First-principles data

Q: What does PET-OMAD-S (machine-learned potential) give for YNb3C3 [P-6m2, hexagonal] (remark: doubtful: it relaxed to a cell whose proportions differ from the given one's by over 8%)?
A: The stiffness matrix element C11 is 199.6 GPa, the stiffness matrix element C12 is 241.9 GPa, the stiffness matrix element C13 is 117.2 GPa, the stiffness matrix element C33 is 156.2 GPa and the stiffness matrix element C44 is 35.68 GPa.

Task: estimate the DFT-PBEsol result for a sheet of Sb2Se2Te (ε_biax = +0.75% in plane).
Answer: conduction-band effective mass 0.10 m₀

Q: What does RPBE give for Y3Sc4InN8 [Pm, monoclinic]?
A: The calculated band-gap energy is 0.58 eV.

Task: estimate the SevenNet-0 (machine-learned potential) result for NaAlNb2O6 [P4/mmm, tetragonal] (at 10 GPa).
Answer: volume 12.4 A^3/atom